Sr3GeSe4 (Pmn2_1), neutral Sr vacancy defect (VSr) (site 2 of 2), 32-site supercell, all Δμ = 0 relative to the elemental phases
functional: AM05
remark: doubtful: it includes the strain energy of another functional's geometry
formation energy: 6.0 eV

La5RuSn2, (010) thin film, ≈12-Å-thick layer with the outermost La substituted by Y, indices in the ordered crystal's lattice basis
functional: hybrid DFT (HSE06)
work function: 3.1 eV

Au3Zn (P-6m2)
functional: DFT (r2SCAN)
computed band gap: 0.0 eV

Zn7S4Te3 (R3m), neutral Zn vacancy defect (VZn) (site 3 of 7), supercell size: 42 atoms
functional: DFT (r2SCAN)
remark: doubtful: the moment doesn't fit the electron count, so bands are partly filled on this k-mesh
net spin moment of the cell: 0.750 μB
largest spin moment on one atom: 0.157 μB